Calculations on wolframite-type MgWO4 in P2/c (-2% biaxial strain in the (010) plane) with PBEsol (remark: doubtful) yield a hole mass (harmonic mean over directions) of 3.173 m_e.

Calculations on K2AgBi in Cmcm with GLLB-SC (remark: doubtful) yield a hole mass (harmonic mean over directions) of 1.694 m_e.

With PBE, we obtain for Sc3InN4 in Cmmm (+1.2% biaxial strain in the (001) plane) a hole mass (harmonic mean over directions) of 0.374 m_e, an energy relative to the unstrained cell of 4.204 meV/atom and a mean in-plane stress, positive in tension of 4.843 GPa.

With PBEsol, we obtain for γ-CuI a hole mass (harmonic mean over directions) of 0.371 m_e. Experimentally, CuI (F-43m) has a hole mass of 1.4 m_e (γ).